Simulation summary

[scalar-relativistic PBE0] Kr + Os system (two neutral atoms in free space), unrestricted formalism, lowest electronic state obtained (remark: unlike r2SCAN's): number of excess majority-spin electrons at a distance of 0.35 Å = 0.00
[scalar-relativistic Hartree-Fock] B + Xe system (two neutral atoms in free space), unrestricted formalism, lowest electronic state obtained (remark: unlike r2SCAN's): number of excess majority-spin electrons at a distance of 0.2 Å = 3, number of excess majority-spin electrons at a distance of 0.3 Å = 3, number of excess majority-spin electrons at a distance of 0.5 Å = 1, number of excess majority-spin electrons at a distance of 1.8 Å = 3
[scalar-relativistic r²SCAN] an isolated pair of neutral Cr and I atoms, lowest electronic state found, spin-unrestricted (remark: spin-contaminated, so the true ground state's may differ): number of excess majority-spin electrons at a distance of 0.35 Å = 1, number of excess majority-spin electrons at a distance of 0.4 Å = 3
[scalar-relativistic Hartree-Fock] Al + Zn system (two neutral atoms in free space), unrestricted formalism, lowest electronic state obtained (remark: unlike r2SCAN's): number of excess majority-spin electrons at a distance of 1.6 Å = 3, number of excess majority-spin electrons at a distance of 1.8 Å = 3
[scalar-relativistic r²SCAN] Tc + Au system (two neutral atoms in free space), unrestricted formalism, lowest electronic state obtained: number of excess majority-spin electrons at a distance of 0.4 Å = 4, number of excess majority-spin electrons at a distance of 0.45 Å = 4, number of excess majority-spin electrons at a distance of 0.5 Å = 2, number of excess majority-spin electrons at a distance of 0.6 Å = 2, number of excess majority-spin electrons at a distance of 0.7 Å = 2, number of excess majority-spin electrons at a distance of 0.8 Å = 4
[scalar-relativistic Hartree-Fock] Sr + Sb system (two neutral atoms in free space), unrestricted formalism, lowest electronic state obtained (remark: unlike r2SCAN's): number of excess majority-spin electrons at a distance of 0.35 Å = 5, number of excess majority-spin electrons at a distance of 0.45 Å = 5, number of excess majority-spin electrons at a distance of 2.6 Å = 3
[scalar-relativistic r²SCAN] an isolated pair of neutral Cr and Ga atoms, lowest electronic state found, spin-unrestricted: number of excess majority-spin electrons at a distance of 0.25 Å = 1, number of excess majority-spin electrons at a distance of 0.3 Å = 1, number of excess majority-spin electrons at a distance of 0.35 Å = 1, number of excess majority-spin electrons at a distance of 0.4 Å = 1, number of excess majority-spin electrons at a distance of 0.45 Å = 1, number of excess majority-spin electrons at a distance of 0.5 Å = 1
[scalar-relativistic Hartree-Fock] K + Xe system (two neutral atoms in free space), unrestricted formalism, lowest electronic state obtained (remark: unlike r2SCAN's): number of excess majority-spin electrons at a distance of 0.25 Å = 3
[scalar-relativistic r²SCAN] Cd + I system (two neutral atoms in free space), unrestricted formalism, lowest electronic state obtained: number of excess majority-spin electrons at a distance of 1.4 Å = 1, number of excess majority-spin electrons at a distance of 1.5 Å = 1, number of excess majority-spin electrons at a distance of 1.6 Å = 1, number of excess majority-spin electrons at a distance of 1.8 Å = 1, number of excess majority-spin electrons at a distance of 2 Å = 1, number of excess majority-spin electrons at a distance of 2.2 Å = 1
[scalar-relativistic r²SCAN] Si + Sb system (two neutral atoms in free space), unrestricted formalism, lowest electronic state obtained (remark: the basis may hold a barely bound electron too tightly; spin-contaminated, so the true ground state's may differ): number of excess majority-spin electrons at a distance of 0.4 Å = 1
[scalar-relativistic MP2] Na + Sn system (two neutral atoms in free space), unrestricted formalism, lowest electronic state obtained (remark: unlike r2SCAN's): number of excess majority-spin electrons at a distance of 1 Å = 3
[scalar-relativistic r²SCAN] Mg + Co system (two neutral atoms in free space), unrestricted formalism, lowest electronic state obtained: number of excess majority-spin electrons at a distance of 1 Å = 1, number of excess majority-spin electrons at a distance of 1.1 Å = 1, number of excess majority-spin electrons at a distance of 1.2 Å = 1, number of excess majority-spin electrons at a distance of 1.3 Å = 1, number of excess majority-spin electrons at a distance of 1.8 Å = 3, number of excess majority-spin electrons at a distance of 2 Å = 3
[scalar-relativistic MP2] V + Sr system (two neutral atoms in free space), unrestricted formalism, lowest electronic state obtained (remark: unlike r2SCAN's): number of excess majority-spin electrons at a distance of 1.4 Å = 1, number of excess majority-spin electrons at a distance of 1.5 Å = 1, number of excess majority-spin electrons at a distance of 1.6 Å = 3
[scalar-relativistic CCSD(T)] Tc + Bi system (two neutral atoms in free space), unrestricted formalism, lowest electronic state obtained (remark: unlike r2SCAN's): number of excess majority-spin electrons at a distance of 0.5 Å = 2, number of excess majority-spin electrons at a distance of 1 Å = 0.00, number of excess majority-spin electrons at a distance of 1.1 Å = 0.00, number of excess majority-spin electrons at a distance of 1.2 Å = 0.00, number of excess majority-spin electrons at a distance of 1.5 Å = 0.00, number of excess majority-spin electrons at a distance of 2.2 Å = 2
[scalar-relativistic r²SCAN] Ar + Hf system (two neutral atoms in free space), unrestricted formalism, lowest electronic state obtained (remark: spin-contaminated, so the true ground state's may differ): number of excess majority-spin electrons at a distance of 2.2 Å = 2, number of excess majority-spin electrons at a distance of 2.4 Å = 2
[scalar-relativistic PBE0] Ar + Sr system (two neutral atoms in free space), unrestricted formalism, lowest electronic state obtained (remark: unlike r2SCAN's): number of excess majority-spin electrons at a distance of 1.1 Å = 2
[scalar-relativistic r²SCAN] S + Au system (two neutral atoms in free space), unrestricted formalism, lowest electronic state obtained: number of excess majority-spin electrons at a distance of 0.3 Å = 1, number of excess majority-spin electrons at a distance of 0.35 Å = 1, number of excess majority-spin electrons at a distance of 0.4 Å = 1, number of excess majority-spin electrons at a distance of 0.45 Å = 1, number of excess majority-spin electrons at a distance of 0.5 Å = 1, number of excess majority-spin electrons at a distance of 0.6 Å = 1
[scalar-relativistic CCSD(T)] Sn + Ba system (two neutral atoms in free space), unrestricted formalism, lowest electronic state obtained (remark: unlike r2SCAN's): number of excess majority-spin electrons at a distance of 0.6 Å = 4
[scalar-relativistic r²SCAN] C + Fe system (two neutral atoms in free space), unrestricted formalism, lowest electronic state obtained: number of excess majority-spin electrons at a distance of 0.9 Å = 2, number of excess majority-spin electrons at a distance of 1 Å = 2, number of excess majority-spin electrons at a distance of 1.1 Å = 2, number of excess majority-spin electrons at a distance of 1.2 Å = 2, number of excess majority-spin electrons at a distance of 1.3 Å = 2, number of excess majority-spin electrons at a distance of 1.4 Å = 2
[scalar-relativistic Hartree-Fock] Se + Pd system (two neutral atoms in free space), unrestricted formalism, lowest electronic state obtained (remark: unlike r2SCAN's): number of excess majority-spin electrons at a distance of 0.3 Å = 2, number of excess majority-spin electrons at a distance of 0.4 Å = 0.00, number of excess majority-spin electrons at a distance of 1 Å = 0.00
[scalar-relativistic r²SCAN] Rh + Pt system (two neutral atoms in free space), unrestricted formalism, lowest electronic state obtained (remark: spin-contaminated, so the true ground state's may differ): number of excess majority-spin electrons at a distance of 0.45 Å = 3
[scalar-relativistic LDA] Rh + Ta system (two neutral atoms in free space), unrestricted formalism, lowest electronic state obtained (remark: unlike r2SCAN's): number of excess majority-spin electrons at a distance of 0.35 Å = 0.00, number of excess majority-spin electrons at a distance of 0.6 Å = 2, number of excess majority-spin electrons at a distance of 1.2 Å = 2
[scalar-relativistic MP2] Cl + Mn system (two neutral atoms in free space), unrestricted formalism, lowest electronic state obtained (remark: unlike r2SCAN's): number of excess majority-spin electrons at a distance of 0.4 Å = 0.00, number of excess majority-spin electrons at a distance of 0.9 Å = 0.00, number of excess majority-spin electrons at a distance of 1 Å = 2
[scalar-relativistic r²SCAN] Ge + In system (two neutral atoms in free space), unrestricted formalism, lowest electronic state obtained (remark: the basis may hold a barely bound electron too tightly): number of excess majority-spin electrons at a distance of 0.45 Å = 1
[scalar-relativistic PBE0] Fe + Cu system (two neutral atoms in free space), unrestricted formalism, lowest electronic state obtained (remark: unlike r2SCAN's): number of excess majority-spin electrons at a distance of 0.5 Å = 3
[scalar-relativistic ωB97M-V] an isolated pair of neutral Os and Au atoms, lowest electronic state found, spin-unrestricted (remark: unlike r2SCAN's): number of excess majority-spin electrons at a distance of 2 Å = 3, number of excess majority-spin electrons at a distance of 2.2 Å = 3, number of excess majority-spin electrons at a distance of 2.4 Å = 3
[scalar-relativistic r²SCAN] Al + Ir system (two neutral atoms in free space), unrestricted formalism, lowest electronic state obtained: number of excess majority-spin electrons at a distance of 1.4 Å = 0.00, number of excess majority-spin electrons at a distance of 1.5 Å = 0.00, number of excess majority-spin electrons at a distance of 1.6 Å = 2, number of excess majority-spin electrons at a distance of 1.8 Å = 2, number of excess majority-spin electrons at a distance of 2 Å = 2
[scalar-relativistic r²SCAN] Sr + Sn system (two neutral atoms in free space), unrestricted formalism, lowest electronic state obtained (remark: spin-contaminated, so the true ground state's may differ): number of excess majority-spin electrons at a distance of 2.6 Å = 2, number of excess majority-spin electrons at a distance of 2.8 Å = 2
[scalar-relativistic ωB97M-V] Li + In system (two neutral atoms in free space), unrestricted formalism, lowest electronic state obtained (remark: unlike r2SCAN's): number of excess majority-spin electrons at a distance of 2.4 Å = 0.00
[scalar-relativistic r²SCAN] S + Rh system (two neutral atoms in free space), unrestricted formalism, lowest electronic state obtained: number of excess majority-spin electrons at a distance of 0.25 Å = 3, number of excess majority-spin electrons at a distance of 0.35 Å = 1, number of excess majority-spin electrons at a distance of 0.4 Å = 1, number of excess majority-spin electrons at a distance of 0.45 Å = 1, number of excess majority-spin electrons at a distance of 0.5 Å = 1, number of excess majority-spin electrons at a distance of 0.6 Å = 1
[scalar-relativistic r²SCAN] an isolated pair of neutral N and Se atoms, lowest electronic state found, spin-unrestricted: number of excess majority-spin electrons at a distance of 0.4 Å = 3, number of excess majority-spin electrons at a distance of 0.45 Å = 3, number of excess majority-spin electrons at a distance of 0.5 Å = 3, number of excess majority-spin electrons at a distance of 0.6 Å = 3, number of excess majority-spin electrons at a distance of 0.7 Å = 3, number of excess majority-spin electrons at a distance of 0.8 Å = 1
[scalar-relativistic r²SCAN] an isolated pair of neutral Ar and Ru atoms, lowest electronic state found, spin-unrestricted: number of excess majority-spin electrons at a distance of 2.2 Å = 4, number of excess majority-spin electrons at a distance of 2.4 Å = 4, number of excess majority-spin electrons at a distance of 2.6 Å = 4, number of excess majority-spin electrons at a distance of 2.8 Å = 4, number of excess majority-spin electrons at a distance of 3 Å = 4, number of excess majority-spin electrons at a distance of 3.25 Å = 4